Simulation summary

## AlNi3 in No. 221, V_Ni–C complex
PBEsol on rescaled r2SCAN geometries results
remark: not checked against measurements; run without spin, though r2SCAN would give the crystal moments
log₁₀ cv for 50% C trapping at 100 °C (cv in vacancies per host atom): -2.5
log₁₀ cv for 50% C trapping at 400 °C (cv in vacancies per host atom): -1.8
log₁₀ cv for 50% C trapping at 800 °C (cv in vacancies per host atom): -1.5